1. amorphous mixed oxide of indium, gallium and zinc in the atomic proportions 1:1:4, Zn atom (bonded to 4 O and 1 H; to 4 O without the defect; 1.79 Å from the defect) at an O vacancy with one H 4.2 Å away (charge -1; as H on metal; the missing O was bonded to 1 In and 3 Zn; the metals nearest to the vacant site are Ga at 1.5 Å, In at 1.8 Å, Zn at 2.5 Å, Zn at 2.6 Å and Zn at 3.3 Å): HSE06 on r²SCAN geometries (remark: such values missed their lab check; a learned potential made the glass; metals trap two of the electrons, and in HSE06 such forms are almost never as stable as charge +1) ⁶⁷Zn NQCC (C_Q) 13.7 MHz
2. N vacancy near the interface of SiO2 on Si3N4 (model 2), layer: amorphous SiO2, distance from interface 2: 0.4 Å, bonded atoms: 3 Si, Fermi level: VBM of a-Si3N4, reference: N2 molecules: r2SCAN (remark: one site in one model; includes a wider rearrangement of the stack; the defect moves or rebonds away from this site; not checked against measurements) formation energy of the +1 charge state 1.67 eV
3. α-quartz SiO2, nearest-neighbor Zr_Si–Va_Si pair, net magnetization 1 μB (q = -1), 0 μB (q = -2): r2SCAN (remark: the same atoms are lower as another defect; it has rearranged away from the named sites; from an extrapolated curve; such barriers missed their lab check, and real ones can be far lower) classical barrier to hole trapping by the defect in charge state -2, from configuration-coordinate curves 1.93 eV
4. Si(001)-2×1 surface without adsorbates, band of the Si-H stretch of SiH bonded to three Si (one mode per cell) at the reacting site after the step GeH3CH3(g) → GeH2CH3* + H* (at the two atoms of one dimer (bare Si and bare Si)), in-plane cell area of 2.4 nm²: PBEsol (remark: not checked against measurements; the product may have lower forms; rough, from few k-points) infrared intensity per cell, sum of the two in-plane polarizations 14 km/mol
5. TaN (space group P-62m, No. 189), vacancy-mediated Ca diffusion, on the Ta sublattice, in a pair with one Ta vacancy: r2SCAN net Bader charge of the Ca atom in the transition state 1.34 e, m_Ca at the TS 0 μB, transition-state relaxation volume 6.3 Å^3, d_min(Ca-N) at the TS 2.23 Å
6. amorphous Al2O3 with 7.2 F atoms/nm², C atom (bonded to 2 O) of intact adsorbed CO2, coverage 0.90 × 10¹⁴ cm⁻²: r²SCAN ΔSCF on r²SCAN+rVV10 geometries (remark: its lab check passed, but had no case like this; one small patch, and a learned potential made the glass; the surface is metastable, as it has a lower form; less sure, as electrons probably drifted into a level that the hole pulls down) E_B(C 1s) (adsorbate-free surface E_vac = 0, calibrated to one experimental line) 298.46 eV
7. ordered Hf0.5Zr0.5O2 (space group Pc, No. 7), nearest-neighbor F_O–Y_Zr pair, polar orthorhombic phase, Hf and Zr in alternate (001) planes, charge +1, spin 1/2, on the O site with 1 Hf and 2 Zr at a mean 2.11 Å, about C1 symmetry, nucleus: Hf with 7 O at 2.09 to 2.24 Å, 2.12 Å from the atom with the most spin: DD-PBE0 on HSE06 geometries (remark: a lower, rearranged state exists) Voronoi spin population of the atom -0.010 electrons
8. wurtzite GaN (space group P6_3mc, No. 186), nearest-neighbor Fe_Ga–N_i pair, net magnetization 4 μB (q = +2), 3 μB (q = +1): r2SCAN (remark: the spin is unsure; may be a broken-symmetry spin state; one charge would lose its carrier to a band; such barriers missed their lab check, and real ones can be far lower) classical barrier to hole trapping by the defect in charge state +1, from configuration-coordinate curves 0.32 eV
9. rutile SnO2 (space group P4_2/mnm, No. 136), C_O center, net magnetization 0 μB (q = +6), 1 μB (q = +5): r2SCAN (remark: it has rearranged away from the named sites; the same atoms are lower as another defect; one charge is never the lowest (negative U); an unsure charge correction; this method missed its lab check) (6+/5+) thermodynamic transition level above the valence band edge 0.35 eV, (6+/5+) thermodynamic transition level below the conduction band edge 1.43 eV
10. ordered AlSb0.5As0.5 (space group P-4m2, No. 115), Ga_Al center, atomically ordered alloy, growth limit most favourable to defect formation, gallium and aluminum chemical potentials of -0.41 and -0.48 eV, respectively, measured from the elements: r²SCAN+rVV10 with HSE06 band edges (remark: not checked against measurements) defect formation energy at the valence band maximum (q = 0) 0.16 eV, defect formation energy at mid-gap 0.16 eV
11. +3.0% biaxially strained clean GaAs(110), reaction PH3(g) → PH2* + H* (dissociative adsorption; PH2 goes to the Ga atom and H to the As atom) at two bonded surface atoms (bare Ga and bare As), A = 1.44 nm² per surface cell: ωB97M-V//r²SCAN+rVV10 (remark: not checked against measurements) binding energy before reaction (negative if bound) -0.78 eV, reaction energy from separated reactants to product -0.64 eV
12. a-GaZnO (Ga:Zn = 2:1), O atom (bonded to 1 Ga and 2 Zn; 3.34 Å from the defect) at an O vacancy holding one H (charge -1; as H on metal; the missing O was bonded to 3 Ga; nearest metals Ga at 1.7 Å, Ga at 1.8 Å, Ga at 2.2 Å, Zn at 2.9 Å and Ga at 3.1 Å): r2SCAN (remark: not checked against measurements; a learned potential made the glass; metals trap two of the electrons; without the cell's charged background, about 0.2 eV higher per unit of positive charge; with the core hole its sign may differ) ΔE_B(O 1s, initial state) with respect to the pristine-film O average -0.49 eV, O 1s binding energy shift without final-state effects, relative to the same atom in the absence of the defect -0.10 eV
13. a-GaZnO (Ga:Zn = 1:2), O atom (bonded to 1 Ga and 2 Zn; 2.82 Å from the defect) at an O vacancy holding one H (charge -1; as H on metal; the missing O was bonded to 3 Ga; nearest metals Ga at 1.5 Å, Ga at 1.9 Å, Ga at 2.0 Å, Zn at 2.5 Å and Zn at 3.4 Å): LAK on r²SCAN geometries (remark: such values missed their lab check; a learned potential made the glass; it may ionize in a larger cell; metals trap two of the electrons, and in HSE06 such forms are almost never as stable as charge +1) oxygen-17 quadrupolar coupling C_Q 3.83 MHz
14. amorphous indium gallium zinc oxide (In:Ga:Zn = 2:2:1 in atomic ratio) with interstitial fluorine, average over sites: r²SCAN + transition-state theory (remark: a learned potential made the glass; not checked against measurements; a lower hop is often missed; one hop doesn't show how mobile it is) log10 of the F hopping rate in s⁻¹ over the lowest barrier, charge state -1, at 100 °C 1.2, log10 of the F hopping rate in s⁻¹ over the lowest barrier, charge state -1, at 250 °C 4.5, log10 of the F hopping rate in s⁻¹ over the lowest barrier, charge state -1, at 400 °C 6.3
15. C (space group Fd-3m), Mg on C's site next to Si on C's site, charge -1, spin 1/2, about Cs symmetry, nucleus: Mg with 9 C at 1.80 to 2.22 Å and 1 Si at 2.22 Å, part of the defect, 1.8 Å from the atom with the most spin: DD-PBE0 on HSE06 geometries (remark: the isotropic part lacks core polarization) A_iso(²⁵Mg) 4.34 MHz, ²⁵Mg axial hyperfine parameter b (A∥ = a + 2b) -2.11 MHz
16. Ti5Si3 deposition via 5 Ti(CH3)Cl3(g) + 7 Si3H8(g) → Ti5Si3(s) + 3 SiH3CH3(g) + 15 SiH3Cl(g) + 2 CH4(g): CCSD(T) with measured sublimation enthalpies and rev-vdW-DF2's formation energy of the solid heat of reaction at 298 K (ΔH) -6.56 eV